monoclinic β-Ga2O3 (C2/m) with 8.33% of the Ga atoms replaced by Bi (3.2×10²¹ cm⁻³), periodic supercell, dopant charge state q = 0, site next to 6 O, undoped r2SCAN cell parameters, SOC not included by LAK on r2SCAN geometries (remark: not checked against measurements) => theoretical band center of the Bi s-derived in-gap state above the valence band edge 1.36 eV, theoretical lowest energy of the Bi-derived s level in the gap, relative to the valence band maximum 1.13 eV, theoretical maximum energy of the Bi s-like band in the gap above the valence band edge 1.50 eV, fractional occupation of the Bi s level in the band gap 100 %, Bi-projected weight of the Bi s-derived gap state 28 %